Compound, Space group, Case, Theory, Remark, Result
BaYAuTe2Se, "Cmcm, orthorhombic", -, r2SCAN and r2SCAN+rVV10, has imaginary modes, high-frequency dielectric constant 8.52; RI 2.92; birefringence magnitude 0.134; R (below E_g) 0.240; electronic polarizability volume 30.3 Å³ per formula unit; highest polar longitudinal optical phonon frequency 190 cm^-1
orthorhombic LaFeO3, "Pnma, orthorhombic", at 300 K, r2SCAN+U, -, lattice thermal conductivity along the a axis 4.4 W/m-K; lattice thermal conductivity along the b axis 4.9 W/m-K; lattice thermal conductivity κ_l in the c direction 5.5 W/m-K
B1 NaH, -, -, r2SCAN, -, vib. free energy (50 K) 83 meV/atom; vib. free energy (100 K) 81 meV/atom; vib. free energy (200 K) 72 meV/atom; vib. free energy (298 K) 56 meV/atom; vib. free energy (600 K) -25 meV/atom; vib. free energy (1000 K) -185 meV/atom
LiGaV4O8, "I-4, tetragonal", -, r2SCAN+U, -, one-dimensional r.m.s. amplitude of vibration of lithium atoms at 0 K 0.078 Å; one-dimensional r.m.s. amplitude of vibration of gallium atoms at 0 K 0.036 Å; one-dimensional r.m.s. amplitude of vibration of vanadium atoms at 0 K 0.038 Å; one-dimensional r.m.s. amplitude of vibration of oxygen atoms at 0 K 0.051 Å
BaInIrO6, "P312, trigonal", -, r2SCAN, has imaginary modes; without LO-TO splitting, top zone-centre optical mode 723 cm^-1
CaTaNbO6, "P-31c, trigonal", -, r2SCAN, has imaginary modes; without LO-TO splitting, top zone-centre optical mode 750 cm^-1
Sr6YRh(BO3)6, R-3, at 600 K, r2SCAN, -, lattice contribution to the thermal conductivity along a within one grain of size 100 nm 1.1 W/m-K; κ_L ∥ b (within one 100 nm grain) 1.1 W/m-K; lattice thermal conductivity along the c axis within a single 100 nm grain 1.4 W/m-K
beta-Mg2SiO4, -, -, r2SCAN, -, vib. free energy (50 K) 89 meV/atom; vib. free energy (100 K) 88 meV/atom; vib. free energy (200 K) 84 meV/atom; vib. free energy (298 K) 75 meV/atom; vib. free energy (600 K) 14 meV/atom; vib. free energy (1000 K) -120 meV/atom
LaY3Sc4O12, "Pm, monoclinic", -, HSE06, -, high-frequency dielectric constant 4.13; RI 2.03; birefringence magnitude 0.046; R (below E_g) 0.116; electronic polarizability volume 30.6 Å³ per formula unit
La2GeI2, "P-3m1, trigonal", negative charge carriers (e⁻), HSE06 + SOC, -, "S (900 K, doping 1e+18 cm⁻³) -256 uV/K; S (900 K, doping 1e+19 cm⁻³) -340 uV/K; S (900 K, doping 1e+20 cm⁻³) -258 uV/K; S (900 K, doping 1e+21 cm⁻³) -89 uV/K"
AgZnInTe3, "Cm, monoclinic", p-type conduction, HSE06 + SOC, -, "S (300 K, doping 1e+18 cm⁻³) 385 uV/K; S (300 K, doping 1e+19 cm⁻³) 207 uV/K; S (300 K, doping 1e+20 cm⁻³) 95 uV/K; S (300 K, doping 1e+21 cm⁻³) 26 uV/K"
BaGe, Cmcm, holes, HSE06 + SOC, -, "S (300 K, doping 1e+18 cm⁻³) -7 uV/K; S (300 K, doping 1e+19 cm⁻³) -7 uV/K; S (300 K, doping 1e+20 cm⁻³) -5 uV/K; S (300 K, doping 1e+21 cm⁻³) 8 uV/K"
Y2ScAlO6, "P2_1/c, monoclinic", at 600 K, r2SCAN, -, lattice thermal conductivity (k_L) 3.5 W/m-K; isotopically pure lattice thermal conductivity 3.5 W/m-K; lattice thermal conductivity at a grain size of 100 nm 2.8 W/m-K; lattice thermal diffusivity 1.0 mm²/s; isochoric heat capacity Cv 3.42 MJ/(m³ K); heat-capacity-weighted relative anharmonic linewidth (% of phonon frequency) 4.0
Ca2ZnMoN4, "Pmn2_1, orthorhombic", -, r2SCAN, signs depend on the cell's orientation, ionic contribution to the Pockels coefficient r33 0.99 pm/V; ionic contribution to the Pockels coefficient r23 -0.19 pm/V; ionic contribution to the Pockels coefficient r42 0.06 pm/V; ionic contribution to the Pockels coefficient r13 -0.15 pm/V; ionic contribution to the Pockels coefficient r51 -0.06 pm/V
CoGaRhO4, "P4_122, tetragonal", -, r2SCAN+U, -, vib. free energy (50 K) 71 meV/atom; vib. free energy (100 K) 70 meV/atom; vib. free energy (200 K) 63 meV/atom; vib. free energy (298 K) 49 meV/atom; vib. free energy (600 K) -28 meV/atom; vib. free energy (1000 K) -186 meV/atom
GaTe, "R3m, rhombohedral", p-type conduction, HSE06 + SOC, -, "S (300 K, doping 1e+18 cm⁻³) 348 uV/K; S (300 K, doping 1e+19 cm⁻³) 167 uV/K; S (300 K, doping 1e+20 cm⁻³) 53 uV/K"